First-principles data

LiInW2O8 (C2/c), Na substituting for Li, 1 in 4 by vdW-DF2 (remark: doubtful: it includes the strain energy of another functional's geometry) -> substitutional energy 0.4 eV
rhombohedral In₃Se₂S₂ (R3m), P_S (site 1 of 2), 1 in 8 by MACE-MPA-0 (machine-learned potential) -> substitutional energy 0.4 eV
B20 RuGe, Mn_Ru, 1 in 16 by HSE (remark: doubtful: it includes the strain energy of another functional's geometry) -> substitutional energy 0.6 eV
orthorhombic VW₃N₄ (Pmm2), Bi_W (site 1 of 3), 1 in 12 by DFT-LDA (remark: doubtful: it includes the strain energy of another functional's geometry) -> substitutional energy 5.4 eV
tetragonal CaNiAgGe (P4/nmm), Si_Ge, 1 in 8 by DFT-LDA (remark: doubtful: it includes the strain energy of another functional's geometry) -> substitutional energy -0.2 eV
TiS (P-6m2), Re substituting for Ti, 1 in 18 by PET-OMat-S (machine-learned potential) -> substitutional energy 3.9 eV
orthorhombic Mg₄La₂AuAg (Amm2), Al_Mg (next to 2 Ag, 1 Au, 5 La and 4 Mg), 1 in 16 by HSE (remark: doubtful: it includes the strain energy of another functional's geometry) -> substitutional energy -0.2 eV
triclinic Ga₃Al₂BAs₆ (P1), Si_Al (site 1 of 2), 1 in 4 by MACE-MPA-0+D3(BJ) (machine-learned potential) -> substitutional energy 0.8 eV
rhombohedral In₃Ga₄P₅As₂ (R3m), Si_Ga (site 3 of 4), 1 in 12 by HSE (remark: doubtful: it includes the strain energy of another functional's geometry) -> substitutional energy 1.8 eV
trigonal CoAuCuSn₃ (P3̄m1), Fe_Cu, 1 in 6 by GGA-PBEsol (remark: doubtful) -> substitutional energy 0.3 eV
Ba2YInSe5 (P21), Bi substituting for Se (next to 1 Y), 1 in 20 by GGA-PBEsol -> substitutional energy 3.4 eV
tetragonal MnNi₆Zn (P4/mmm), Al_Zn, 1 in 4 by SevenNet-l3i5 (machine-learned potential) -> substitutional energy -1.2 eV
orthorhombic MgScRhIn₃ (Pmma), La_Sc, 1 in 4 by r²SCAN -> substitutional energy -0.8 eV
orthorhombic Cu₂CdGeSe₂Te₂ (Fmm2), Br_Te, 1 in 8 by r²SCAN -> substitutional energy 0.0 eV
InSbSe (Cm), Te substituting for Se (site 2 of 2), 1 in 12 by rev-vdW-DF2 -> substitutional energy 0.4 eV
tetragonal indium phosphate (I4₁/amd), Cd_In, 1 in 6 by r2SCAN+D3(BJ)-ATM (remark: doubtful: it includes the strain energy of another functional's geometry) -> substitutional energy 3.4 eV